Simulation summary

When Mn$_3$GeSn$_2$ (No. 191) (ferromagnetic) is calculated with DFT (PBEsol), the volume per atom is 17 A^3/atom.